Calculated properties

At the r²SCAN with HSE06 band edges level, a vacant silver site (Va_Ag) in BiAg2O3 (#34) (Wyckoff site 4c, atomic coordinates 0.03, 0.25, 0) shows an acceptor ionization energy (0/−) of 0.04 eV and a (0/−) acceptor level below the conduction band of 1.55 eV. According to HSE06 hybrid DFT, aluminum on the zinc site (Al_Zn) in AlZn2CuS4 (#121) (remark: further charges may be stable) has a (+/−) transition level above the valence band of 2.98 eV and a (+/−) transition level below the conduction band of 0.10 eV.